| Formula | Symmetry | Method | Result |
|---|---|---|---|
| monoclinic CsK3In2Cl6 | C2/m | r²SCAN+rVV10 shifted to the HSE06 gap | refractive index at long wavelengths 1.77; electronic permittivity 3.13; refractive index at 589 nm 1.82; birefringence at long wavelengths 0.004; birefringence at 589 nm 0.003; Abbe number 20 |
| monoclinic C11H10N2O2 | P2_1 | r²SCAN+rVV10 shifted to the HSE06 gap | refractive index at long wavelengths 1.78; electronic permittivity 3.17; refractive index at 589 nm 1.83; birefringence at long wavelengths 0.254; birefringence at 589 nm 0.294; Abbe number 23 |
| Sn5O(PO4)6 | R-3 | r²SCAN shifted to the HSE06 gap | refractive index at long wavelengths 1.59; electronic permittivity 2.54; refractive index at 589 nm 1.61; birefringence at long wavelengths 0.000; birefringence at 589 nm 0.001; Abbe number 53 |
| monoclinic Ba2YMoO6 | C2/m | r²SCAN+U shifted to the HSE06 gap | refractive index at long wavelengths 2.19; electronic permittivity 4.79; refractive index at 589 nm 2.27; birefringence at long wavelengths 0.059; birefringence at 589 nm 0.047; onset of direct absorption at 1 per μm 3.08 eV |
| trigonal TiVI6 | P-31m | r²SCAN+U+rVV10 shifted to the HSE06 gap | refractive index at long wavelengths 2.61; electronic permittivity 6.82; refractive index at 589 nm 2.91; birefringence at long wavelengths 0.458; birefringence at 589 nm 0.646; onset of direct absorption at 1 per μm 1.42 eV |
| orthorhombic KAgThS3 | Cmcm | r²SCAN+rVV10 shifted to the HSE06 gap | refractive index at long wavelengths 2.32; electronic permittivity 5.40; refractive index at 589 nm 2.45; birefringence at long wavelengths 0.187; birefringence at 589 nm 0.227; Abbe number 14 |
| monoclinic Cs2K4Fe2O5 | C2/m | r²SCAN+U shifted to the HSE06 gap | refractive index at long wavelengths 1.82; electronic permittivity 3.31; refractive index at 589 nm 1.88; birefringence at long wavelengths 0.044; birefringence at 589 nm 0.068; Abbe number 16 |
| K2PuF6 | Immm | r²SCAN shifted to the HSE06 gap | refractive index at long wavelengths 1.49; electronic permittivity 2.23; refractive index at 589 nm 1.50; birefringence at long wavelengths 0.022; birefringence at 589 nm 0.022; Abbe number 64 |
| tetragonal Fr3AmF8 | I4/mmm | r²SCAN shifted to the HSE06 gap | refractive index at long wavelengths 1.64; electronic permittivity 2.70; refractive index at 589 nm 1.69; birefringence at long wavelengths 0.008; birefringence at 589 nm 0.019; onset of direct absorption at 1 per μm 2.96 eV |
| monoclinic Na2Au2ThTe4 | C2/m | r²SCAN+rVV10 shifted to the HSE06 gap | refractive index at long wavelengths 3.16; electronic permittivity 10.0; refractive index at 589 nm 3.67; birefringence at long wavelengths 0.230; birefringence at 589 nm 0.182; onset of direct absorption at 1 per μm 1.07 eV |
| triclinic C14H13N5O2S | P-1 | r²SCAN+rVV10 shifted to the HSE06 gap | refractive index at long wavelengths 1.91; electronic permittivity 3.63; refractive index at 589 nm 2.08; birefringence at long wavelengths 0.545; birefringence at 589 nm 0.768; onset of direct absorption at 1 per μm 2.31 eV |
| Cs2Tl2CaCl6 | C2/m | r²SCAN+rVV10 shifted to the HSE06 gap | refractive index at long wavelengths 1.75; electronic permittivity 3.07; refractive index at 589 nm 1.79; birefringence at long wavelengths 0.032; birefringence at 589 nm 0.036; Abbe number 29 |
| rhombohedral Rb3AuTe2 | R-3c | r²SCAN+rVV10 shifted to the HSE06 gap | refractive index at long wavelengths 2.04; electronic permittivity 4.15; refractive index at 589 nm 2.18; birefringence at long wavelengths 0.415; birefringence at 589 nm 0.543; Abbe number 9.3 |
| monoclinic AlSe | C2/m | r²SCAN+rVV10 shifted to the HSE06 gap | refractive index at long wavelengths 2.51; electronic permittivity 6.31; refractive index at 589 nm 2.71; birefringence at long wavelengths 0.144; birefringence at 589 nm 0.209; onset of direct absorption at 1 per μm 2.72 eV |
| cubic Cs2MgSnBr6 | Fm-3m | r²SCAN+rVV10 shifted to the HSE06 gap | refractive index at long wavelengths 1.97; electronic permittivity 3.87; refractive index at 589 nm 2.05; Abbe number 14; onset of direct absorption at 1 per μm 3.48 eV; calculated onset above band gap 0.43 eV |
| monoclinic Mn5O8 | C2/m | r²SCAN+U shifted to the HSE06 gap | refractive index at long wavelengths 2.23; electronic permittivity 4.97; refractive index at 589 nm 2.35; birefringence at long wavelengths 0.328; birefringence at 589 nm 0.377; onset of direct absorption at 1 per μm 3.10 eV |
| K2CrCl5·H2O | Pnma | r²SCAN+U shifted to the HSE06 gap | refractive index at long wavelengths 1.70; electronic permittivity 2.88; refractive index at 589 nm 1.73; birefringence at long wavelengths 0.050; birefringence at 589 nm 0.055; Abbe number 31 |
| monoclinic C8H11N9O5 | P2_1/m | r²SCAN+rVV10 shifted to the HSE06 gap | refractive index at long wavelengths 1.80; electronic permittivity 3.24; refractive index at 589 nm 1.88; birefringence at long wavelengths 0.535; birefringence at 589 nm 0.661; Abbe number 11 |
| thio-LISICON Li4GeS4 | - | r²SCAN shifted to the HSE06 gap | refractive index at long wavelengths 2.06; electronic permittivity 4.25; refractive index at 589 nm 2.13; birefringence at long wavelengths 0.058; birefringence at 589 nm 0.070; Abbe number 22 |
| monoclinic LiAc2MoO6 | P2_1/c | r²SCAN+U shifted to the HSE06 gap | refractive index at long wavelengths 2.25; electronic permittivity 5.08; refractive index at 589 nm 2.05; birefringence at long wavelengths 0.046; birefringence at 589 nm 0.275; onset of direct absorption at 1 per μm 1.75 eV |
| triclinic C20H16Br2 | P-1 | r²SCAN+rVV10 shifted to the HSE06 gap | refractive index at long wavelengths 1.88; electronic permittivity 3.54; refractive index at 589 nm 1.95; birefringence at long wavelengths 0.353; birefringence at 589 nm 0.421; Abbe number 17 |
| cubic Y3Ga3Cr2O12 | Ia-3d | r²SCAN+U shifted to the HSE06 gap | refractive index at long wavelengths 1.94; electronic permittivity 3.75; refractive index at 589 nm 1.97; Abbe number 44; onset of direct absorption at 1 per μm 5.20 eV; calculated onset above band gap 0.36 eV |
| orthorhombic SrPb4Se5 | Immm | r²SCAN+rVV10 shifted to the HSE06 gap | refractive index at long wavelengths 3.54; electronic permittivity 12.5; refractive index at 589 nm 4.59; birefringence at long wavelengths 0.211; birefringence at 589 nm 0.654; onset of direct absorption at 1 per μm 1.52 eV |
| cubic LaOF | F-43m | r²SCAN shifted to the HSE06 gap | refractive index at long wavelengths 1.82; electronic permittivity 3.32; refractive index at 589 nm 1.84; Abbe number 50; onset of direct absorption at 1 per μm 6.73 eV; calculated onset above band gap 0.01 eV |
| LiBC2O4F2·2H2O | P21/c | r²SCAN+rVV10 shifted to the HSE06 gap | refractive index at long wavelengths 1.49; electronic permittivity 2.23; refractive index at 589 nm 1.51; birefringence at long wavelengths 0.167; birefringence at 589 nm 0.177; Abbe number 63 |
| orthorhombic CuSbTe2 | Pnma | r²SCAN+rVV10 shifted to the HSE06 gap | refractive index at long wavelengths 4.31; electronic permittivity 18.6; refractive index at 589 nm 4.84; birefringence at long wavelengths 0.735; birefringence at 589 nm 0.466; onset of direct absorption at 1 per μm 1.08 eV |
| Ra2TeSe | R-3m | r²SCAN+rVV10 shifted to the HSE06 gap | refractive index at long wavelengths 2.23; electronic permittivity 4.99; refractive index at 589 nm 2.39; birefringence at long wavelengths 0.007; birefringence at 589 nm 0.004; Abbe number 8.9 |
| trigonal Ca2Ga2O2Se3 | P-3m1 | r²SCAN+rVV10 shifted to the HSE06 gap | refractive index at long wavelengths 2.29; electronic permittivity 5.25; refractive index at 589 nm 2.40; birefringence at long wavelengths 0.150; birefringence at 589 nm 0.175; onset of direct absorption at 1 per μm 2.97 eV |
| monoclinic K2MoCl6 | C2/m | r²SCAN+U+rVV10 shifted to the HSE06 gap | refractive index at long wavelengths 1.94; electronic permittivity 3.77; refractive index at 589 nm 2.07; birefringence at long wavelengths 0.070; birefringence at 589 nm 0.152; onset of direct absorption at 1 per μm 1.67 eV |
| monoclinic KNaCoCl4 | P2_1/m | r²SCAN+U+rVV10 shifted to the HSE06 gap | refractive index at long wavelengths 1.64; electronic permittivity 2.68; refractive index at 589 nm 1.66; birefringence at long wavelengths 0.018; birefringence at 589 nm 0.019; Abbe number 41 |
| trigonal PbUZrO6 | P-31c | r²SCAN shifted to the HSE06 gap | refractive index at long wavelengths 2.13; electronic permittivity 4.53; refractive index at 589 nm 2.20; birefringence at long wavelengths 0.145; birefringence at 589 nm 0.153; Abbe number 21 |
| rhombohedral RaCN2 | R-3m | r²SCAN shifted to the HSE06 gap | refractive index at long wavelengths 1.78; electronic permittivity 3.15; refractive index at 589 nm 1.81; birefringence at long wavelengths 0.403; birefringence at 589 nm 0.441; Abbe number 32 |